Simulation summary

crystal  symmetry  system  functional  remark  r.m.s. atomic displacement √⟨u²⟩ relative to the lattice sites [Å]  maximum principal strain of any cell against the equal-volume ideal crystal, uncertainty up to 2 percentage points [%]
NiAl  Pm-3m, cubic  randomly placed Si atoms on Al sites, 11.8 per 100 lattice sites, or 24% of the Al sites  PBEsol  -  0.08  0.4
Al3Ti  I4/mmm  randomly placed Ti atoms on Al sites, D022 structure, 6.2 per 100 lattice sites, or 8% of the Al sites, begun with parallel moments  PBEsol  relaxed without spin  0.04  1.1
Mo  Im-3m, cubic  randomly placed Pd atoms on Mo sites, 12.0 per 100 lattice sites  PBEsol  -  0.08  0.3
Ru  P6_3/mmc, hexagonal  randomly placed Ge atoms on Ru sites, 3.1 per 100 lattice sites  PBEsol  -  0.03  0.2
Cu  Fm-3m, cubic  randomly placed As atoms on Cu sites, 2.9 per 100 lattice sites  PBEsol  -  0.04  0.5
TiSi2  Fddd, orthorhombic  randomly placed Ru atoms on Ti sites, 11.9 per 100 lattice sites, or 36% of the Ti sites  PBEsol  -  0.06  2.2
CoSi2  Fm-3m  randomly placed Co atoms on Si sites, 2.9 per 100 lattice sites, or 4% of the Si sites, begun with parallel moments  PBEsol  -  0.02  0.2
ScAl  Pm-3m, cubic  antisite disorder, long-range order parameter 0.75, where 1 is ordered and 0 random, begun with parallel moments  PBEsol  relaxed without spin  0.25  2.4